Formula & Symmetry & Theory & Calculated band gap [eV] \\
\hline
Rb2KIrO6 & Fm-3m & SCAN0 & 2.1 \\